Rb2AgSbCl6 in Fm-3m; PBEsol; me*: 0.35 m_0
Ge6Si5Sn in Cm, +1.2% axial strain in the [100] direction; HSE06@PBE; theoretical band gap: 0.80 eV
InAlO3 (indium aluminum oxide) in C2/m; rSCAN (remark: doubtful); hole eff. mass (directional harmonic avg.): 1.032 m_0
BaO8P2W in C2/m; WC (remark: doubtful); density of states N(E) averaged over approximately EF ± 0.4 eV: 0.521 states/eV per atom